Q: What does HISS give for an O vacancy near the interface of SiO2 on Si(001) (model 3) (0.9 Å into the Si from interface 1, total charge 0, reaction: among the atoms of Si-Si + NH3, a step that breaks N-H and forms Si-H) (remark: one path at one site in one model; not checked against measurements)?
A: The E_IS − E(site⁰) − E(NH3, gas) is -0.17 eV and the final-state energy relative to the isolated neutral site and gas-phase NH3 is -0.70 eV.